[PBEsol] GaIn2Se2S, atomically thin sheet: energy of mixing from In3Se2S and Ga3Se2S as such sheets = 10.33 meV/atom